Formula, Symmetry, System, Theory, Result
(110) cubic TiMnCoGe surface, F-43m, 8.1 Å thick layer, rev-vdW-DF2, net magnetic moment 0.33 μB per atom
fergusonite YNbO4, C2/c, "gadolinium incorporated on the niobium sublattice, 1 in every 4 substituted", PBEsol, net spin moment of the cell 5 μB; largest spin moment on one atom 6.752 μB